We ran RPBE on rescaled r2SCAN geometries on interstitial O paired with F substituting for Cu in cubic copper (Fm-3m, #225) (cell with 108 lattice sites, defect–defect distance 2.73 Å, 2 bridging host atoms, O 6-fold coordinated to Cu) (remark: not checked against measurements; the interaction reaches far, so further shells and periodic images may matter) and found that its E_bind (> 0 attractive, < 0 repulsive) is 0.301 eV.